Mo$_2$CrRuN$_4$ (space group P3m1), P3m1-type order, 4% pairs of dissimilar atoms by optB86b-vdW (remark: doubtful: it includes the strain energy of another functional's geometry) => energy relative to the P$\bar{3}$m1 ordering with 18% unlike pairs 20.60 meV per atom